First-principles data

With r²SCAN, we obtain for an O atom (bonded to 1 In and 2 Ga; 2.84 Å from the defect) at an O vacancy holding two H (charge 0; as two H on metals; the missing O was bonded to 3 In and 1 Zn; nearest metals In at 1.8 Å, Zn at 2.0 Å, In at 2.2 Å, In at 2.6 Å and Ga at 3.5 Å) in non-crystalline InGaZnO4 (remark: such values missed their lab check; a learned potential made the glass; includes a lasting rearrangement of the glass) a ¹⁷O quadrupolar coupling constant C_Q of 3.83 MHz and an EFG asymmetry parameter η of 0.09. With LAK on r2SCAN geometries, we obtain for an O atom (bonded to 1 In and 2 Ga; 3.00 Å from the defect) at an O vacancy holding two H (charge 0; as two H on metals; the missing O was bonded to 2 In and 1 Ga; nearest metals In at 1.8 Å, Ga at 1.8 Å, In at 2.3 Å, Ga at 3.1 Å and Ga at 3.2 Å) in amorphous In-Ga-Zn oxide (In:Ga:Zn = 1:3:2) (remark: such values missed their lab check; a learned potential made the glass) a ¹⁷O quadrupolar coupling constant C_Q of 5.26 MHz. Calculations on an O atom (bonded to 2 In and 2 Zn at 1.96 to 2.19 Å) in amorphous In-Ga-Zn-O (In:Ga:Zn = 1:1:4) (defect-free, quenched sample 3) with r²SCAN (remark: such values missed their lab check; a learned potential made the glass) yield a ¹⁷O quadrupolar coupling constant C_Q of -2.52 MHz and an EFG asymmetry parameter η of 0.53. With r2SCAN with semicore states, we obtain for an O atom (bonded to 2 In and 1 Ga at 1.86 to 2.13 Å) in amorphous In-Ga-Zn-O (In:Ga:Zn = 2:2:1) (defect-free, quenched sample 5) (remark: such values missed their lab check; a learned potential made the glass) a ¹⁷O quadrupolar coupling constant C_Q of 4.05 MHz.